Calculated properties

crystal  symmetry  theory  result
NiAg₃Sb₃S₈  R3̄m  r2SCAN  elastic constant (C11) 124 GPa; elastic constant (C12) 50.3 GPa; elastic constant (C13) 52.0 GPa; elastic constant (C33) 92.4 GPa; elastic constant (C44) 25.6 GPa; elastic constant (C14) -6.6 GPa
ScMg2Hf  P4mm  r2SCAN  elastic constant (C11) 130 GPa; elastic constant (C12) 10.2 GPa; elastic constant (C13) 41.1 GPa; elastic constant (C33) 82.2 GPa; elastic constant (C44) 67.6 GPa; elastic constant (C66) 24.8 GPa
Sr2Al3Ge  Pmm2  r2SCAN  elastic constant (C44) 30.0 GPa; elastic constant (C55) 49.5 GPa; elastic constant (C66) 30.2 GPa
Li2Mg2Si4O11  P-1  r2SCAN  elastic constant (C24) 3.2 GPa; elastic constant (C25) -1.9 GPa; elastic constant (C26) -1.6 GPa; elastic constant (C34) -14.9 GPa; elastic constant (C35) 0.0 GPa; elastic constant (C36) -3.9 GPa
C₃₀H₂₂N₄O₈  P1̄  r²SCAN+rVV10  elastic constant (C11) 23.0 GPa; elastic constant (C12) 15.7 GPa; elastic constant (C13) 16.2 GPa; elastic constant (C22) 29.5 GPa; elastic constant (C23) 15.8 GPa; elastic constant (C33) 143 GPa
GaGeO₃  P3̄1m  r2SCAN  elastic constant (C11) 288 GPa; elastic constant (C12) 100 GPa; elastic constant (C13) 73.0 GPa; elastic constant (C33) 192 GPa; elastic constant (C44) 41.5 GPa; elastic constant (C15) -17.2 GPa
FeSiP6  C2/m  r2SCAN  elastic constant (C11) 287 GPa; elastic constant (C12) 53.0 GPa; elastic constant (C13) 62.5 GPa; elastic constant (C22) 290 GPa; elastic constant (C23) 54.1 GPa; elastic constant (C33) 272 GPa
Fe₆O₅F₇  P1  r²SCAN+U  elastic constant (C45) -5.5 GPa; elastic constant (C46) -14.4 GPa; elastic constant (C56) 26.2 GPa
Al₉Hf₂Sc  P4/mmm  r2SCAN  elastic constant (C11) 200 GPa; elastic constant (C12) 60.9 GPa; elastic constant (C13) 60.2 GPa; elastic constant (C33) 198 GPa; elastic constant (C44) 79.4 GPa; elastic constant (C66) 81.1 GPa
Y8PdGa2  C2/m  r2SCAN  elastic constant (C11) 77.1 GPa; elastic constant (C12) 38.0 GPa; elastic constant (C13) 40.5 GPa; elastic constant (C22) 85.5 GPa; elastic constant (C23) 48.8 GPa; elastic constant (C33) 76.2 GPa
ZnCoLa  C2/m  r2SCAN  elastic constant (C44) 31.1 GPa; elastic constant (C55) 12.3 GPa; elastic constant (C66) 39.9 GPa; elastic constant (C15) 4.0 GPa; elastic constant (C25) -6.2 GPa; elastic constant (C35) -5.2 GPa
Pd₃Mg₉Ba  C2/m  r2SCAN  elastic constant (C46) 1.7 GPa